DFT results

A gallium-on-germanium substitution (Ga_Ge) in SrAl2Ge2O8 (P-3, trigonal) (25% Ga doping) was studied in r²SCAN, where its net spin moment of the cell equals 1 μB and its largest spin moment on one atom equals 0.370 μB.

The (100) surface of MgZn2WN4 (I-42m) (7.0 Å film) was studied in r²SCAN+rVV10+SOC (remark: doubtful: it includes the strain energy of another functional's geometry), where its surface energy equals 2.54 J/m².

Within HSE, a neutral aluminum vacancy (V_Al) in Zr3CoPtNiAl3 (P3, trigonal) (27-atom supercell, referenced to the pure elements) (remark: doubtful: it includes the strain energy of another functional's geometry) is found to have a formation energy of 3.34 eV.

A neutral interstitial hydrogen atom (H_i) in Y3PtAuAgIn3 (P3, trigonal) (27-atom supercell, referenced to the pure elements) was studied in PET-OMAD-S (machine-learned potential), where its formation energy equals -0.36 eV.

Within r²SCAN, a neutral Zn vacancy (site 3 of 3) in MgHg2Zn3Te6 (P3m1) (48-atom cell) is found to have a mean outward shift of the defect site's first shell of neighbours of -0.119 Å and a largest shift of a host atom of 0.362 Å.

The (10-10) surface of MgY2Rh3 intermetallic (P-3m1, trigonal) (4.0 Å thick) was studied in HSE (remark: doubtful), where its density of states within about 0.2 eV of the Fermi level equals 0.354 states/eV per atom.

Within GGA-PBEsol, neutral yttrium on the calcium site (Y_Ca) in calcium yttrium tin nitride CaY2SnN (P4/mmm, tetragonal) (calculated in a cell of 30 atoms) is found to have a density of states within about 0.4 eV of the Fermi level of 0.455 states/eV per atom.

A (110) film of ScPd (about 9 Å thick, with Zr for the outermost Sc) was studied in r²SCAN, where its density of states within about 0.2 eV of the Fermi level equals 0.842 states/eV per atom.

Within HSE, La2W2O9 (P-1) is found to have a theoretical widest gap near the Fermi level of 4.505 eV and a theoretical gap between filled and empty levels of 4.505 eV.

An antimony-on-nickel substitution (Sb_Ni) (site 2 of 2) in NiWO4 (nickel tungsten oxide) (C2/m, monoclinic) (1/4 substitution) was studied in r²SCAN, where its net spin moment of the cell equals 5 μB and its largest spin moment on one atom equals 1.570 μB.

A germanium-on-nickel substitution (Ge_Ni) in gamma′-trinickel aluminide (1/24 substitution) was studied in r²SCAN, where its substitution energy equals -0.26 eV.

Within r²SCAN, the FeSeO (010) surface (P21/c, monoclinic) (10.3 Å thick) is found to have a density of states within about 0.2 eV of the Fermi level of 0.513 states/eV per atom, a spin polarisation near the Fermi level of -21.85 % and a largest spin moment on one atom of 3.615 μB.

Within HSE, As substituting for Te (site 1 of 3) in Cd6STe5 (C222) (1 in 20) (remark: doubtful: it includes the strain energy of another functional's geometry) is found to have a substitution energy of 1.97 eV.

The (110) surface of Y3Rh2In intermetallic (P4/mmm, tetragonal) (4.8 Å thick) was studied in LDA (remark: doubtful: it includes the strain energy of another functional's geometry), where its surface energy equals 1.17 J/m².

A silicon-on-arsenic substitution (Si_As) (site 4 of 4) in ordered AlP0.5As0.5 (P1, triclinic) (1/8 substitution) was studied in GGA-PBEsol (remark: doubtful: it relaxed to a cell whose proportions differ from the given one's by over 8%), where its substitution energy equals 1.98 eV.

Within r²SCAN, an indium-on-silicon substitution (In_Si) in Mg2SiO4 (dimagnesium silicate) (P-3m1, trigonal) (1/6 substitution) is found to have a lattice constant a of 5.948 Å, a lattice constant c of 4.884 Å, a mean distance from the doped site to its 4 nearest neighbours of 2.036 Å and a change in volume per atom of 2.562 %.